Simulation summary

Within ωB97X-D3(BJ), the transition state of the gas-phase reaction HfCpCl3 + SiH(OSiH3)3 → HfHCl3 + Si(OSiH3)3(cyclo[CHCHCHCHCH]) (singlet path; second reactant: a molecular model of a hydride; surface modeled: silica) (remark: another of the model's groups binds in the highest saddle, which may lie too low) is found to have a Mayer bond order of the additional C–Si bond between the two reactants of 0.18 and a Hirshfeld charge of the first reactant fragment of -0.05 e.
the transition state of the gas-phase reaction HfCpCl3 + cyclo[NHSiH2NHSiH2] → Hf(NHSiH2NHSiH2(cyclo[CHCHCHCHCH]))Cl3 (singlet path; second reactant: a molecular model of a silazane ring of two Si; surface modeled: silicon nitride) was studied in ωB97X-D3(BJ) (remark: another of the model's groups binds in the highest saddle, which may lie too low), where its Mayer bond order of the additional C–Si bond between the two reactants equals 0.31 and its Hirshfeld charge of the first reactant fragment equals -0.09 e.
the transition state of the gas-phase reaction Hf(CH3)2Cp2 + cyclo[CH2SiH2CH2SiH2] → Hf(CH2SiH2CH2SiH2(cyclo[CHCHCHCHCH]))(CH3)2Cp (singlet path; second reactant: a molecular model of a carbosilane ring of two Si; surface modeled: a low-k organosilicate) was studied in ωB97X-D3(BJ) (remark: another of the model's groups binds in the highest saddle, which may lie too low), where its Mayer bond order of the additional C–Si bond between the two reactants equals 0.33 and its Hirshfeld charge of the first reactant fragment equals -0.01 e.